Within r2SCAN on r2SCAN+rVV10 geometries, a surface Ti atom (bonded to 3 O, and to O of the adsorbate; 0.6 Å above the adsorbate-free surface's top heavy atom) beside intact adsorbed OH on (111)-oriented TiN with O on every N site of the next growth layer and H attached to one of every three such O atoms (surface coverage 1.08 nm⁻²) (remark: an idealized termination; at best metastable, as a reacted form is lower; a bond of the surface opens) is found to have a Bader charge of Ti (ground state) of 2.20 e and a Bader charge of Ti (with the core hole, counting its charge) of 1.82 e.

Within r2SCAN on r2SCAN+rVV10 geometries, a surface Ti atom (bonded to 7 Si, and to C and Co of the adsorbate; 0.1 Å below the adsorbate-free surface's top heavy atom) beside intact adsorbed CoCp(CO)2 on TiSi2(001) (Strukturbericht C54, clean surface) (surface coverage 0.64 nm⁻²) (remark: the thin slab distorts; the surface is metastable, as it has a lower form; at best metastable, as a reacted form is lower; a bond of the surface opens) is found to have a Bader charge of Ti (ground state) of 1.33 e and a Bader charge of Ti (with the core hole, counting its charge) of 0.92 e.